DFT results

orthorhombic TiBi2 [Fddd] by rev-vdW-DF2 → near-Fermi-level density of states (DOS, window half-width ≈ 0.4 eV) 0.608 states/eV per atom